Computed values

Compound  Case  Method  Remark  ΔE$_{elec}$ of reaction [eV]  ΔG at 200 °C with each gas at 1 bar [eV]  ΔG at 300 °C with each gas at 1 bar [eV]  ΔG at 400 °C with each gas at 1 bar [eV]
reaction 2 MoOF4(g) + 6 HI(g) → Mo(s) + MoO2F2(g) + 3 I2(g) + 6 HF(g)  -  RPBE//rev-vdW-DF2  this method missed its lab check, putting depositions too far uphill  2.03  1.22  0.96  0.70
reaction Ru(Me-amd)2(CO)2(g) + 4 (CH3)2NNH2(g) → Ru(s) + 4 CH3NCH2(g) + 8 HCN(g) + 2 CO(g) + 11 H2(g)  Me-amd: N,N'-dimethylacetamidinate  r2SCAN+rVV10//rev-vdW-DF2  this method missed its lab check, putting depositions too far uphill  18.86  2.02  -0.80  -3.64
reaction Rh(cod)Cp(g) + 13 NH3(g) → Rh(s) + 13 HCN(g) + 43/2 H2(g)  cod: 1,5-cyclooctadiene  optB88-vdW//rev-vdW-DF2  this method missed its lab check, putting depositions too far uphill  26.33  7.99  5.20  2.36